Sr3Al3Ge2SbO14 [P321] | DFT (r2SCAN) | volume: 13.1 Å³/atom
Ca9 Fe2 N8 [C2/m] | DFT (r2SCAN) | volume: 17.1 Å³/atom
orthorhombic HoCrO3 | DFT (r2SCAN) | volume: 10.8 Å³/atom
Mn1 O4 V1 [C2/c] | r²SCAN+U | volume: 12.2 Å³/atom
AgCu2SbTe4 [I-4] | hybrid DFT (HSE06) | volume: 29.8 Å³/atom
Ni2MnIrO8 [Cmmm] | DFT (r2SCAN) | volume: 9.5 Å³/atom
NdAl3(BO3)4 [R32] | hybrid DFT (HSE06) | volume: 9.2 Å³/atom
Ge1 Hg3 O4 [P1] | r²SCAN+rVV10 | volume: 17.1 Å³/atom
Al1 C1 Ti3 [P4/mbm], spin-paired calculation | DFT (r2SCAN) | volume: 14.5 Å³/atom
Mg1 S3 Zn2 [Cmc21] | hybrid DFT (HSE06) | volume: 20.9 Å³/atom
Ho2 O2 Pb1 [I4/mmm] | hybrid DFT (HSE06) | volume: 20.3 Å³/atom
Ag1 Cd1 Cu1 Se4 Si1 [I-4] | HSE06+D3 | volume: 23.1 Å³/atom